fcc Na by DFT (r2SCAN) -> computed bandgap 0.00 eV; vs experiment: Na (phase not stated): band gap = 0 eV (a metal, no gap)
Ba7B4S13 (space group C2/c), neutral B vacancy (V_B) by DFT (r2SCAN) -> total magnetic moment change ΔM upon vacancy formation 1 μB
Cu6Mn9O20 (space group Cm) by r2SCAN+U -> computed E_g (direct) 0.35 eV
Bi4MgTe7 (space group P-3m1) by r2SCAN+rVV10 -> shear modulus 19 GPa, E 47 GPa